| Compound | Case | Functional | Remark | ε(0/-1) − E_VBM, a-ZrO2 [eV] |
|---|---|---|---|---|
| oxygen vacancy with 2 incorporated hydrogen atoms near the interface of amorphous ZrO2 on amorphous Al2O3 | 0.1 Å into the amorphous Al2O3 from interface 1 | HISS | one site in one model; the glass itself may hold the carrier; the same calculation in HSE06 missed its lab check | 5.21 |